With non-spin-polarized r²SCAN+rVV10//rev-vdW-DF2 in VASP, we obtain for the reaction CHCCHCC* → CHCCCC* + H* on RuAl(110) (remark: the same calculation in rev-vdW-DF2 missed its lab check; these minima needn't be the lowest) a forward barrier from the local minimum just before the transition state of 1.489 eV and a reverse barrier from the local minimum just after the transition state of 0.654 eV. With non-spin-polarized r²SCAN+rVV10//rev-vdW-DF2 in VASP, we obtain for the reaction O2* → 2 O* on ZrSi2(021) (remark: the same calculation in rev-vdW-DF2 missed its lab check; these minima needn't be the lowest) a forward barrier from the local minimum just before the transition state of 0.100 eV and a reverse barrier from the local minimum just after the transition state of 5.004 eV.